Simulation summary

Q: What does r²SCAN+rVV10 give for Br adsorbed on clean Nb(110), coverage 6.5 nm⁻² (0.92 nm² supercell) (remark: from a provisional projection)?
A: The ⟨ICOHP⟩ of Br–Nb bonds, added Br bound to 3 Nb is -2.09 eV and the ICOBI-derived mean bond order of Br–Nb bonds formed by added Br having 3 Nb in the first coordination shell is 0.33.